dissociation of adsorbed MoOCl3 into adsorbed MoOCl2 and Cl on Mo(110) by RPBE//rev-vdW-DF2 (remark: it probably has a faster way to split) → activation barrier from the adsorbed reactant 0.17 eV, energy of the transition state relative to the gas-phase reactant -3.01 eV
a 2-atom Mg cluster on Cu(111), lowest form found, unreacted with the surface by PBEsol (remark: the same calculation in r2SCAN+rVV10 missed its lab check) → binding energy per atom against isolated adatoms (positive if bound) -0.08 eV, energy to detach one atom as an isolated adatom -0.16 eV, energy per atom relative to the bulk metal -0.15 eV, binding energy per atom against free atoms (positive if bound) 1.87 eV
ordered Hf0.5Zr0.5O2 (Pc, monoclinic), Mg–N defect pair (Mg_{Hf}–N_{O}), polar orthorhombic phase, Hf and Zr in alternate (001) planes, charge +3, on the O site with 2 Hf at 2.04 to 2.13 Å and 1 Zr at 2.17 Å, atom: Mg with 6 O at 1.90 to 2.24 Å and 1 N at 2.44 Å, part of the defect by PBEsol ΔSCF on r²SCAN geometries (remark: such values missed their lab check, which had only other elements; the frozen core may make Mg's shifts 10 to 20% too large) → core-level Mg 2p binding-energy shift (relative to Mg on Hf's site at charge -2) 0.56 eV
aqueous oxidation of the Si-Si bond of SiH3-SiH3 (a cluster model of silicon) by peracetic acid with HF, 3 further explicit waters, etchant at 1 mol/L, its parts already together, one-step oxidation by r²SCAN-D4/SMD//B3LYP-D4 (remark: this method missed its lab check) → Gibbs energy barrier at 25 °C (largest rise from the reactants or any minimum reached first) 79.4 kJ/mol, log10 of the Eyring rate per bond in s⁻¹ (25 °C, 1 mol/L of preassociated etchant) -1.1
H transfer from CH3OH* to Me-amd* to form HMe-amd* and CH3O* on Ir(111), HMe-amd: N,N'-dimethylacetamidine, Me-amd: N,N'-dimethylacetamidinate by optB88-vdW//rev-vdW-DF2 (remark: the same calculation in rev-vdW-DF2 missed its lab check; the top lies below the separated reactants or products) → activation barrier from the separately adsorbed reactants 0.34 eV
gaseous Zn(MeCp)2, name: bis(methylcyclopentadienyl)zinc by ωB97M-V//ωB97X-D3(BJ) → Zn 4s share of the extra electron's orbital in the rearranged anion 55 %, C 2p share of the extra electron's orbital in the rearranged anion 26 %, share of the extra electron's orbital in the rearranged anion that lies outside the free atoms' occupied shells 16 %, root-mean-square radius of the extra electron's orbital in the rearranged anion 2.3 Å
bixbyite In2O3, Ga at the In position (Ga_{In}), S6-symmetric In site, charge +2 by r2SCAN → distance from Ga to O (the 2 nearest O) 1.88 Å, distance from Ga to O (the 3rd nearest O) 1.91 Å, distance from Ga to O (the 4th nearest O) 2.07 Å, distance from Ga to O (the 5th nearest O) 2.10 Å, distance from Ga to O (the 6th nearest O) 2.43 Å
RuSi (Pm-3m, cubic), isolated [100] nanowire with a diameter of 0.93 nm, made, 16 atoms per repeat, as Ru8Si8 by RPBE on rescaled r²SCAN geometries (remark: functionals differ widely on its moments; its moments gain little, and may vanish with more k-points) → density of states at the Fermi level 0.802 states/(eV atom)
clean α-Al2O3(0001) surface, ordered monolayer of the thiol C11H25NS (R-SH → RS* + H*, R = 11-aminoundecyl, H* on a surface anion), 5.11 molecules per nm², 1 per cell by r²SCAN+rVV10 on rev-vdW-DF2 geometries (remark: this kind of calculation missed its lab check; such changes were mostly too negative) → change in work function on coating (the step in the vacuum level, with no band bending) 0.26 eV
In(C3H4N2)(H2O)5³⁺ (aq), octahedral, singlet, ligand bound by 1 ring N, protonated at ring N; ligand, in any protonation state: pyrazole by B3LYP-D4/C-PCM with no outer waters (remark: a structure keeps a stray imaginary mode) → bond length from In to the ligand's ring N 2.173 Å, shortest bond length from In to water 2.199 Å, longest bond length from In to water 2.225 Å
a-In–Ga–Zn–O with cation ratio In:Ga:Zn = 2:1:1, In atom (with a share of the trapped electrons; neighbours O at 2.10, 2.14 and 2.26 Å; nearest metal Zn at 2.76 Å; 4.51 Å from the defect) at an O vacancy holding one H (charge -1; as H on metal; the missing O was bonded to 2 Ga and 1 Zn; nearest metals Ga at 1.7 Å, Ga at 1.9 Å, Zn at 2.4 Å, Ga at 2.6 Å and Ga at 3.7 Å) by r2SCAN (remark: a learned potential made the glass; the structure isn't a minimum in HSE06; metals trap two of the electrons, and in HSE06 such forms are almost never as stable as charge +1) → gain of s electrons in the atom's sphere (relative to the same atom without the defect) 0.17
β-Ga2O3 (C2/m), interstitial O, charge -1, spin 1/2, about Ci symmetry, nucleus: Ga with 5 O at 1.86 to 2.00 Å, 2.0 Å from the atom with the most spin, mean of 2 alike by DD-PBE0 on HSE06 geometries (remark: this charge is never the stable one; the isotropic part lacks core polarization) → isotropic ⁶⁹Ga hyperfine coupling a -81.5 MHz, axial ⁶⁹Ga hyperfine coupling b (A∥ = a + 2b) -1.45 MHz
the gas-phase dissociative ionization e⁻ + ReBr3 → ReBr2⁺ + Br + 2 e⁻ by PBE0-D3(BJ)//ωB97X-D3(BJ) (remark: not checked against measurements) → thermochemical threshold energy at 0 K 11.41 eV
clean TiN(100) surface, reaction MoCl5 → MoCl4* + Cl* at a full inhibitor layer of trimethoxy(phenyl)silane (bound by SiPh(OMe)3 → SiC8H11O2* + CH3O*; 1.1 per nm²), less one molecule per cell,, 1.78 nm² cell, gas at 10 Pa by transition-state theory on optB88-vdW//r²SCAN+rVV10 (remark: not checked against measurements; the product can fall back, so it assumes a further step that takes 1 s; with estimated vibrations) → log10 of the net rate per site in s⁻¹, ignoring competing reactions (250 °C) 2.5, log10 of the net rate per site in s⁻¹, ignoring competing reactions (400 °C) 2.0, log10 of the net rate per site in s⁻¹, ignoring competing reactions (550 °C) 1.8
non-crystalline As2Se3, reaction As-As + H2O → As-OH + H-As of one molecule with one As-As bond, at one 2.57 Å bond picked for a low transition state and for a low product, with the attacked As bonded to 2 Se and 1 As, and the leaving As to 2 Se and 1 As at angles of 97° and 98° to the bond by transition-state theory on r²SCAN+rVV10 (remark: not checked against measurements; a learned potential made the glass; a higher saddle may lie on the way; no tunnelling or back reaction) → log10 of the prefactor in s⁻¹ (including the zero-point term, 900 °C) 12.2
electron-attachment-induced fragmentation of vapor-phase TaF4(OH) into TaF3(OH)⁻ and neutral F by r²SCAN-D4//ωB97X-D3(BJ) (remark: not checked against measurements) → thermochemical threshold energy at 0 K 4.84 eV